crystal; space group; system; functional; remark; average displacement of first-nearest-neighbor atoms away from the defect site [Å]; greatest distance moved by any host atom [Å]
monoclinic Ge5Te6; #12; V_Te^× (site 2 of 3), 33-atom cell; rVV10; -; 0.279; 0.479
hexagonal yttrium zinc nitride (Y4ZnN3); #194; Y_Zn^×, 48-atom cell; r2SCAN; -; 0.088; 0.201
tetragonal copper sulfide (Cu5S4); #121; V_Cu^× (site 2 of 3), 36-atom cell; PBEsol; -; 0.102; 0.325
CaInCl3; Cmcm; neutral Cl vacancy (site 2 of 2), 30-atom cell; r²SCAN+rVV10; -; 0.100; 0.577
tetragonal La-Cu-Zn-Ga compound LaCuZnGa2; #119; V_Ga^×, 25-atom cell; r2SCAN; -; -0.194; 0.414
hexagonal ordered Ge0.75Si0.25C; #187; V_Ge^× (site 1 of 2), 32-atom cell; r²SCAN+D3(BJ); -; -0.022; 0.088
HfZr6N7; C2/m; neutral N vacancy (site 2 of 4), 28-atom cell; r2SCAN; -; 0.041; 0.064
orthorhombic Si7GeSn6; #44; V_Sn^× (site 2 of 6), 28-atom cell; r2SCAN; -; -0.782; 2.477
tetragonal ordered Mg1.5Zn0.5In; #123; V_In^×, 24-atom cell; r2SCAN; -; -0.030; 0.072
cubic Pd-Sn compound PdSn2; #225; Pd_Sn^×, 24-atom cell; r2SCAN; -; 0.097; 0.183
tetragonal hafnium iron boride (HfFe2B2); #139; V_Fe^×, 40-atom cell; r2SCAN; -; -0.024; 0.106
Zr4NbCN4; R3m; neutral N vacancy (site 2 of 4), 30-atom cell; r2SCAN; -; 0.061; 0.069
triclinic strontium lanthanum copper selenide (SrLaCuSe3); #2; V_Cu^×, 36-atom cell; r2SCAN; -; 0.035; 0.195
monoclinic ordered Mg2.5Zn0.5In; #12; Zn_In^×, 32-atom cell; r2SCAN; -; -0.060; 0.098
rhombohedral calcium bismuth oxide (Ca3BiO6); #148; Ca_Bi^× (site 1 of 2), 40-atom cell; r2SCAN; -; 0.161; 0.218
monoclinic Ti-Cu-Al compound Ti3CuAl2; #10; V_Al^× (site 2 of 3), 24-atom cell; r2SCAN; -; 0.000; 0.143
Hf2Mo3Cr; R-3m; neutral Mo vacancy, 24-atom cell; r2SCAN; -; -0.089; 0.134
SnSi2Ge3; Pmm2; neutral Ge-on-Sn antisite (site 1 of 2), 24-atom cell; r2SCAN; -; -0.129; 0.131
LiLa2RuO6; P21/c; neutral La-on-Ru antisite, 40-atom cell; r2SCAN; not the ground state; 0.308; 0.390
rhombohedral manganese cobalt gallium silicide (Mn4Co8GaSi3); #166; V_Co^× (site 4 of 4), 48-atom cell; PBEsol; -; -0.117; 0.201
monoclinic Ca-Pd-Au compound CaPdAu; #12; Au_Ca^×, 36-atom cell; r2SCAN; -; -0.048; 0.402
cubic Cu3SbSe4; #215; Sb_Se^×, 32-atom cell; r2SCAN; -; 0.112; 0.168
Hf2Cu3Ga; Fmmm; neutral Ga vacancy, 36-atom cell; r2SCAN; -; -0.005; 0.328
tetragonal Pd4La2Ge3As; #99; As_Ge^× (site 3 of 3), 30-atom cell; r2SCAN; -; 0.029; 0.102